r2SCAN with HSE06 band edges gives Pd substituting for Al (Pd_Al) in Al8SbAs7 (#216) (ordered alloy, 16e site, 3 As + 1 Sb neighbours at a mean 2.49 Å) (remark: a charge may not be stable) a lowest stable charge of -2 e.
harmonic transition-state theory on optB88-vdW//rev-vdW-DF2 gives the reaction SiCH3* + H* → CH4* + Si* on W(110) (remark: the same calculation in rev-vdW-DF2 missed its lab check on barriers; only an estimate, as no saddle converged) a log10 of the forward rate constant in s⁻¹ (200 °C, per site at unit coverages) of -4.3, a log10 of the forward rate constant in s⁻¹ (300 °C, per site at unit coverages) of -1.3, a log10 of the forward rate constant in s⁻¹ (400 °C, per site at unit coverages) of 0.8 and a log10 of the backward rate constant in s⁻¹ (300 °C, per site at unit coverages) of 3.9.